DFT results

Task: estimate the r²SCAN+rVV10//rev-vdW-DF2 result for the reaction CoCl2* + H* → CoCl* + HCl* on Co/Si-terminated CoSi(100) precovered with 15.4 H per nm² (1.17 nm² cell) (remark: the same calculation in rev-vdW-DF2 missed its lab check on clean surfaces' barriers; the energy of spin polarization is rev-vdW-DF2's; no saddle, and the path may rise further; the slab's lower magnetic state isn't used).
Answer: activation energy along the proposed path, from separately adsorbed reactants 1.68 eV

Q: What does r²SCAN+rVV10//rev-vdW-DF2 give for the NiHCl* + H* -> NiCl* + H2* step on the Al-terminated NiAl(100) slab (remark: the same calculation in rev-vdW-DF2 missed its lab check; no saddle was found on the path)?
A: The activation energy along the proposed path, from separately adsorbed reactants is 1.46 eV.

Q: What does RPBE//rev-vdW-DF2 give for the conversion of adsorbed MoO2I2 and adsorbed hydrogen into adsorbed MoO2I and adsorbed HI on Mo(111) (remark: a bond is so stretched that an adsorbate may be little more than its pieces; no saddle, and the path may rise further; the top lies below the separated reactants or products)?
A: The activation energy along the proposed path, from separately adsorbed reactants is 2.19 eV.

Task: estimate the optB88-vdW//rev-vdW-DF2 result for the reaction HF* + O* → OH* + F* on Ir(100) (remark: the same calculation in rev-vdW-DF2 missed its lab check; no saddle was found on the path; the top lies below the separated reactants or products).
Answer: activation energy along the proposed path, from separately adsorbed reactants -0.09 eV